Computed values

## SiC (P3m1), holes
r2SCAN+SOC results
thermopower at 600 K for a doping level of 1e+18 cm⁻³: 686 μV K⁻¹
thermopower at 600 K for a doping level of 1e+19 cm⁻³: 488 μV K⁻¹
thermopower at 600 K for a doping level of 1e+21 cm⁻³: 121 μV K⁻¹

## ZnGeO3 (#15)
r2SCAN results
root-mean-square displacement of Zn along one axis at 298 K: 0.088 Å
root-mean-square displacement of Ge along one axis at 298 K: 0.069 Å
root-mean-square displacement of O along one axis at 298 K: 0.084 Å